Computed values

r²SCAN+rVV10 gives the reaction O-H* + O-Nb(OEt)4* → (O)2Nb(OEt)3* + EtOH (later ligand exchange; following O-H* + Nb(OEt)5 → O-Nb(OEt)4* + EtOH; the grafted Nb is bonded to one O and one OH of the surface) on non-crystalline SiO₂ bearing 4.1 surface OH groups per nm² (A_cell = 1.45 nm²) (remark: one patch of a glass that a learned potential made) an ε_HOMO of the starting slab relative to the vacuum level of -6.60 eV, a lowest unoccupied orbital energy of the unreacted slab on the vacuum scale of -2.28 eV and a μz(TS) − μz(initial surface) per cell with z pointing out of the surface of 0.28 e Å.